First-principles data

When monoclinic yttrium titanium tantalum oxide YTiTaO$_{6}$ (space group No. 14) is calculated with r²SCAN, the Fröhlich α (holes) is 3.51, the hole polaron stabilization energy is 291 meV and the mean longitudinal optical phonon energy is 79 meV.